MgGa2SeSTe2 (P1) by r2SCAN -> mean interatomic distance between selenium and its 3 nearest neighbouring atoms 2.499 Å
ScBr3 (R-3) by HSE06+D3 -> computed Eg 4.41 eV; vs experimental value: optical gap 3.5 eV (p to d band edge, approximate, optical absorption)
monoclinic ordered Ba0.25Ca0.75AgSn (C2, #5) by MACE-MPA-0 (machine-learned potential) -> K0 38 GPa
orthorhombic ordered In0.8Al0.2P0.2As0.8 (Imm2, #44), at 1.5 GPa by MS-PBEl -> computed Eg 0.59 eV
ScBiO2I2 (P4mm) by HSE06+D3(BJ) -> ΔHf -2.02 eV per atom
rhombohedral Nb2AuC (R-3m, #166), +1.5% biaxial strain in the (10-10) plane by MACE-MPA-0 (machine-learned potential) -> cell volume per atom 15.4 Å3/atom
monoclinic La4S2TeSeH4 (C2/m, #12), -0.75% biaxial strain in the (010) plane by r2SCAN -> minimum optical phonon frequency ω_min at the Γ point (imaginary modes negative) 83.50 cm⁻¹, mean electronic dielectric constant ε∞ 7.368, mean long-wavelength refractive index 2.714
monoclinic ordered Si0.5Ge0.375Sn0.125 (Pm, #6) by optB88-vdW -> ΔHf 0.08 eV per atom
tetragonal LaCu2GeSi (I4mm, #107) by r2SCAN -> N(E) within ~0.2 eV of EF 0.277 states/eV per atom
orthorhombic V3Cr2W7 (Immm, #71), +3.6% biaxial strain in the (100) plane by HSE06 -> cell volume per atom 14.8 Å3/atom
rhombohedral NaNbO3 (R3m, #160) by r²SCAN+D3(BJ)-ATM -> mean electronic dielectric constant ε∞ 4.763, mean long-wavelength refractive index 2.182, birefringence Δn (ne − no) -0.089
cubic KSrAs (F-43m, #216) by HSE06 -> computed minimum direct energy gap 2.112 eV, hole effective mass mh* harmonically averaged over directions 1.268 m_0